DFT results

formula; space group; theory; r²SCAN energy gap without spin-orbit interaction [eV]
CaTeO4; P21/c; r²SCAN; 2.41
La2S2Se; Cmc21, #36; r²SCAN; 0.94
AlCo2SbTa2; I-42d, #122; r²SCAN; 1.11
F5H9N3Ta; P21/c, #14; r²SCAN; 5.40
YPaN2Se; I4mm; r²SCAN; 1.94
CuP4S3Br; P-1; r²SCAN; 2.03
stannic selenite; P21/c, #14; r²SCAN; 4.00
K2LaNpO6; Fm-3m, #225; r²SCAN; 1.39
ILiO6Sr2; Fm-3m, #225; r²SCAN; 3.35
C14H14N4O6; P-1, #2; r²SCAN; 1.49
C10H10O2S2; C2/c, #15; r²SCAN; 3.72
HRbSi; P21/m, #11; r²SCAN; 1.04
Br6CaSe4; P-1, #2; r²SCAN; 1.68
AgBiGe2Se6; C2/c; r²SCAN; 0.75
Be3Rb2S4; Ibam, #72; r²SCAN; 3.82
AlB2BiO6; C2, #5; r²SCAN; 4.64
CdO24P6Zr4; R-3, #148; r²SCAN; 4.65
Br4RbTlZn; P21/m, #11; r²SCAN; 4.25
RbHg3Br7; C2/m; r²SCAN; 2.05
C4H9ClO2S; P21/c, #14; r²SCAN; 5.03
Ba2CeLi2S5; C2/m, #12; r²SCAN; 1.19
BaN3Ni; C2/m, #12; r²SCAN; 0.61
C14H12CdN6O2S2; P21/c, #14; r²SCAN; 2.59
AsO8P2Rb; P-3, #147; r²SCAN; 4.23